DFT results

Within r2SCAN+rVV10, amorphous Sn80Zr14Zn6 oxide (remark: a learned potential made the glass) is found to have a harmonic heat capacity (500 K) of 0.458 J/(g K) and a harmonic heat capacity (600 K) of 0.474 J/(g K).
Within r2SCAN+rVV10, amorphous H39Si22N21C18 at 2.007 g/cm³ (remark: a learned potential made the glass) is found to have a harmonic heat capacity (100 K) of 0.274 J/(g K), a harmonic heat capacity (150 K) of 0.460 J/(g K), a harmonic heat capacity (200 K) of 0.632 J/(g K), a harmonic heat capacity (250 K) of 0.790 J/(g K), a harmonic heat capacity (300 K) of 0.932 J/(g K) and a harmonic heat capacity (400 K) of 1.16 J/(g K).
amorphous Si58Ca37Al5 oxynitride with 44% N was studied in r2SCAN+rVV10 (remark: a learned potential made the glass), where its harmonic heat capacity (100 K) equals 0.253 J/(g K), its harmonic heat capacity (150 K) equals 0.404 J/(g K), its harmonic heat capacity (200 K) equals 0.528 J/(g K), its harmonic heat capacity (250 K) equals 0.629 J/(g K), its harmonic heat capacity (300 K) equals 0.711 J/(g K) and its harmonic heat capacity (400 K) equals 0.829 J/(g K).
glassy zirconium hafnium silicon oxide (Hf/(Zr+Hf+Si) = 0.32, Si/(Zr+Hf+Si) = 0.26) was studied in r2SCAN+rVV10 (remark: a learned potential made the glass), where its harmonic heat capacity (500 K) equals 0.480 J/(g K) and its harmonic heat capacity (600 K) equals 0.500 J/(g K).
Within r2SCAN+rVV10, amorphous In52Ga48 oxide (remark: a learned potential made the glass) is found to have a harmonic heat capacity (500 K) of 0.479 J/(g K) and a harmonic heat capacity (600 K) of 0.494 J/(g K).
glassy AlTiHfO$_{x}$ (Al:Ti:Hf = 43:36:21) was studied in r2SCAN+rVV10 (remark: a learned potential made the glass), where its harmonic heat capacity (100 K) equals 0.169 J/(g K), its harmonic heat capacity (150 K) equals 0.282 J/(g K), its harmonic heat capacity (200 K) equals 0.378 J/(g K), its harmonic heat capacity (250 K) equals 0.453 J/(g K), its harmonic heat capacity (300 K) equals 0.510 J/(g K) and its harmonic heat capacity (400 K) equals 0.586 J/(g K).
glassy Si-B-O-N (cation ratio Si:B = 84:16, N/(N+O) = 0.52) was studied in r2SCAN+rVV10 (remark: a learned potential made the glass), where its harmonic heat capacity (100 K) equals 0.204 J/(g K), its harmonic heat capacity (150 K) equals 0.358 J/(g K), its harmonic heat capacity (200 K) equals 0.498 J/(g K), its harmonic heat capacity (250 K) equals 0.620 J/(g K), its harmonic heat capacity (300 K) equals 0.725 J/(g K) and its harmonic heat capacity (400 K) equals 0.886 J/(g K).
Within r2SCAN+rVV10, glassy Al-Si-B-O-N (cation ratio Al:Si:B = 37:33:30, N/(N+O) = 0.24) (remark: a learned potential made the glass) is found to have a harmonic heat capacity (500 K) of 1.05 J/(g K) and a harmonic heat capacity (600 K) of 1.12 J/(g K).